Formula  Symmetry  Method  Remark  Result
Fe4Pt3Au  I4/mmm  r2SCAN  -  site magnetic moment (max.) 3.28 Bohr magnetons; magnetisation μ0M 1.44 T; magnitude of the spin polarisation P at the Fermi energy 53 %; FM stabilisation energy against the most favourable competing order 51 meV per magnetic atom
Ti2Si2O7  P-1  r²SCAN+U  -  site magnetic moment (max.) 0.71 Bohr magnetons; magnetisation μ0M 0.00 T; FM stabilisation energy against the most favourable competing order -3.2 meV per magnetic atom
CuFeMo2O8  C2/c  r²SCAN+U  the magnetic order is undecided  site magnetic moment (max.) 3.91 Bohr magnetons; magnetisation μ0M 0.35 T; FM stabilisation energy against the most favourable competing order 0.0 meV per magnetic atom
TiGa23Al8Sb32  Cmm2  r²SCAN+rVV10  the magnetic order is undecided  site magnetic moment (max.) 0.86 Bohr magnetons; magnetisation μ0M 0.01 T; FM stabilisation energy against the most favourable competing order 0.0 meV per magnetic atom
Mg3Ni(O2)4  R-3  r²SCAN+U  -  site magnetic moment (max.) 1.67 Bohr magnetons; magnetisation μ0M 0.00 T; FM stabilisation energy against the most favourable competing order -11 meV per magnetic atom
LiLa2NiO6  R-3  r2SCAN  -  site magnetic moment (max.) 0.15 Bohr magnetons; magnetisation μ0M 0.11 T; magnitude of the spin polarisation P at the Fermi energy 98 %; FM stabilisation energy against the most favourable competing order 7.2 meV per magnetic atom
U4Hf3P8  R-3m  r2SCAN  -  site magnetic moment (max.) 2.08 Bohr magnetons; magnetisation μ0M 0.00 T; magnitude of the spin polarisation P at the Fermi energy 0.00 %; FM stabilisation energy against the most favourable competing order -18.2 meV per magnetic atom
Lu4Co7Ga  P-3m1  r2SCAN  -  site magnetic moment (max.) 1.69 Bohr magnetons; magnetisation μ0M 0.60 T; magnitude of the spin polarisation P at the Fermi energy 11 %; FM stabilisation energy against the most favourable competing order 5 meV per magnetic atom